Simulation summary

[hybrid DFT (HSE06)] InGa6P4Sb3 [Cm]: computed band gap = 0.74 eV
[DFT (r2SCAN)] K2TeI2Br2 [Fmmm]: computed band gap = 1.57 eV
[HSE06+D3] ScSb3Se4TeS [Pm]: computed band gap = 0.72 eV
[MS-B86bl] YCu2GeP [I4mm]: computed band gap = 0.00 eV
[MS0] CrNi6Si [P4/mmm]: computed band gap = 0.00 eV
[hybrid DFT (HSE06)] BaCa2Zn11 [Immm], +1.12% shear strain between [001] and [100]: computed band gap = 0.00 eV
[hybrid DFT (HSE06)] Mn3NP [Cmcm], spins ferromagnetic: computed band gap = 0.00 eV
[hybrid DFT (HSE06)] FeCoIn [I4mm]: computed band gap = 0.00 eV
[HSE12s] Mn6Al2O [P-3m1]: computed band gap = 0.00 eV
[B3LYP] Pb5SnSe6 [P-3m1], +3% biaxial strain in the (11-20) plane: computed band gap = 0.92 eV
[MS-B86bl] RbTlZn2P2 [P-3m1]: computed band gap = 0.69 eV
[evGW@r²SCAN] ordered Mg0.5Zn0.5O [I-42d], -0.75% biaxial strain in the (001) plane: computed band gap = 5.12 eV; vs experiment: Mg0.5Zn0.5O (alloy): band gap 4.5 eV (film, metastable solid solution)